Computed values

According to HSE06@PBE, lithium indium oxide (space group R3̄m, #166) (-0.75% uniaxial strain along [0001]) has a calculated smallest direct gap of 4.034 eV.

According to PBE+U, Mn₄Na₃KF₁₂ (space group Pm, #6) has a net magnetic moment of 0.00 μB/atom.

At the GGA-PBEsol level, VTaSe₅ (space group Pm, #6) (at 4 GPa) shows a net magnetic moment of 0.06 μB/atom.

At the r2SCAN+rVV10 level, Ta₂NbSi₆ (space group C222, #21) (remark: doubtful: it includes the strain energy of another functional's geometry) shows a formation energy of -0.50 eV/atom.